Computed values

Rb3EuSi2O7 (space group No. 194) by r2SCAN → minimum Si–O interatomic distance 1.63 Å, minimum Eu–O interatomic distance 2.33 Å, minimum Rb–O interatomic distance 2.88 Å
Zr2TaAg (space group No. 47) by r2SCAN → minimum Zr–Ta interatomic distance 2.95 Å, minimum Zr–Ag interatomic distance 3.03 Å
Ba4AgTa3O12 (space group Im-3m) by r2SCAN → minimum Ta–O interatomic distance 1.88 Å, minimum Ag–O interatomic distance 2.30 Å, minimum Ba–O interatomic distance 2.95 Å
KCu2TcCl8 (space group No. 2) by r²SCAN+rVV10 → minimum Cu–Cl interatomic distance 2.22 Å, minimum Tc–Cl interatomic distance 2.33 Å, minimum K–Cl interatomic distance 3.07 Å
Ba4AgBi8 (space group Pmm2) by r²SCAN+rVV10 → minimum Ag–Bi interatomic distance 2.79 Å, dNN(Bi–Bi) 3.12 Å, minimum Ba–Bi interatomic distance 3.53 Å, minimum Ba–Ag interatomic distance 3.76 Å
MgMn6Si6 (space group P6/mmm) by r2SCAN → minimum Mn–Si interatomic distance 2.42 Å, dNN(Si–Si) 2.45 Å, minimum Mg–Si interatomic distance 2.67 Å
Co3Pt4Cu (space group No. 123) by r2SCAN → minimum Co–Pt interatomic distance 2.62 Å, minimum Pt–Cu interatomic distance 2.66 Å
TlCuOsBr6 (space group No. 149) by r²SCAN+rVV10 → minimum Os–Br interatomic distance 2.49 Å, minimum Cu–Br interatomic distance 2.59 Å, minimum Tl–Br interatomic distance 3.21 Å
Na4BiNp3S8 (space group No. 166) by r2SCAN → minimum Np–S interatomic distance 2.82 Å, minimum Bi–S interatomic distance 2.84 Å, minimum Na–S interatomic distance 2.94 Å
Ti3Ni5P4 (space group Pm) by r2SCAN → minimum Ni–P interatomic distance 2.21 Å, minimum Ti–P interatomic distance 2.43 Å
Li4CrWPo2O12 (space group No. 1) by r2SCAN → minimum Cr–O interatomic distance 1.61 Å, minimum W–O interatomic distance 1.79 Å, minimum Li–O interatomic distance 1.88 Å, minimum Po–O interatomic distance 2.00 Å
CsRbK2Sb2O5 (space group No. 8) by r2SCAN → minimum Sb–O interatomic distance 1.91 Å, minimum K–O interatomic distance 2.63 Å, minimum Rb–O interatomic distance 2.91 Å, minimum Cs–O interatomic distance 3.05 Å
C7H4INO4 (space group No. 14) by r²SCAN+rVV10 → minimum H–O interatomic distance 1.00 Å, minimum C–H interatomic distance 1.08 Å, minimum C–O interatomic distance 1.23 Å, minimum O–N interatomic distance 1.23 Å, dNN(C–C) 1.38 Å, minimum C–I interatomic distance 2.09 Å
RaY2Si2S8 (space group Cc) by r2SCAN → minimum Si–S interatomic distance 2.10 Å, minimum Y–S interatomic distance 2.72 Å, minimum Ra–S interatomic distance 3.13 Å
RbLi4Ag3Cl12 (space group No. 204) by r2SCAN → minimum Ag–Cl interatomic distance 2.42 Å, minimum Li–Cl interatomic distance 2.57 Å, minimum Rb–Cl interatomic distance 3.45 Å
Ta6MnFe5 (space group No. 71) by r2SCAN → minimum Ta–Fe interatomic distance 2.64 Å, minimum Ta–Mn interatomic distance 2.64 Å
Mg2Zn4Ga5 (space group No. 71) by r2SCAN → dNN(Ga–Ga) 2.53 Å, dNN(Zn–Zn) 2.63 Å, minimum Zn–Ga interatomic distance 2.67 Å, minimum Mg–Zn interatomic distance 2.74 Å
NbMoCo6 (space group No. 25) by r2SCAN → dNN(Co–Co) 2.38 Å, minimum Mo–Co interatomic distance 2.52 Å, minimum Nb–Co interatomic distance 2.54 Å
MgIn4Sn3 (space group Immm) by r2SCAN → minimum Mg–Sn interatomic distance 3.01 Å, minimum Mg–In interatomic distance 3.07 Å, dNN(In–In) 3.14 Å, minimum In–Sn interatomic distance 3.17 Å
CsSc5S8 (space group No. 12) by r2SCAN → minimum Sc–S interatomic distance 2.49 Å, minimum Cs–S interatomic distance 3.59 Å
K2Cu2TeO6 (space group No. 12) by r2SCAN → minimum Te–O interatomic distance 1.92 Å, minimum Cu–O interatomic distance 1.98 Å, minimum K–O interatomic distance 2.58 Å
La4NiSe3 (space group P2/c) by r²SCAN+rVV10 → minimum La–Ni interatomic distance 2.73 Å, minimum La–Se interatomic distance 2.99 Å
PbInI3 (space group No. 148) by r²SCAN+rVV10 → minimum Pb–I interatomic distance 3.21 Å, minimum In–I interatomic distance 3.37 Å
Ba3Pd2Au4 (space group C2/m) by r2SCAN → minimum Pd–Au interatomic distance 2.70 Å, minimum Ba–Au interatomic distance 3.42 Å